First-principles data

Q: What does AM05 give for monoclinic Ga3AlAsSb2P in Pm?
A: The energy of mixing from Ga3AlAsSb3 and Ga3AlAsP3 in the Pmm2 structure is 17.33 meV/atom.